formula	system	functional	result
Hf0.5Zr0.5O2:C (6.25 cat%) in the monoclinic P21/c phase	stress-free, one quasi-random Hf15Zr15C2O64 cell	r2SCAN+rVV10	mean Born effective charge of C 2.67 e; mean Born effective charge of Hf 5.13 e; mean Born effective charge of Zr 5.21 e; mean Born effective charge of O -2.51 e
Pca2₁ Hf0.5Zr0.5O2 with 12.5% C on the cation sites	stress-free, one quasi-random Hf14Zr14C4O64 cell	r2SCAN+rVV10	mean Born effective charge of C 2.55 e; mean Born effective charge of Hf 5.13 e; mean Born effective charge of Zr 5.20 e; mean Born effective charge of O -2.42 e
wurtzite-type AlN doped with silicon on 4.17% of the cation sites and carbon on 4.17% of the anion sites	stress-free, one quasi-random Al46Si2C2N46 cell	r2SCAN+rVV10	mean Born effective charge of C (perpendicular to c) -2.60 e; mean Born effective charge of C (along c) -2.65 e